Calculated properties

Compound; Symmetry; System; Method; Remark; ¹⁷⁷Hf Fermi contact hyperfine interaction [MHz]; ¹⁷⁷Hf dipolar HFC A_dip (A∥ = A_iso + 2A_dip) [MHz]
monoclinic HfO2; P2_1/c; nitrogen–nitrogen complex (N_i–N_i), charge -1, spin 1/2, about Ci symmetry, nucleus: Hf with 7 O at 2.09 to 2.35 Å and 2 N at 2.12 to 2.82 Å, 2.12 Å from the atom with the most spin, mean of 2 alike; r²SCAN on HSE06 geometries; "hardly checked against measurements for such a metal; the orbital term is left out, and may be large; the isotropic part lacks core polarization"; 101; 10.4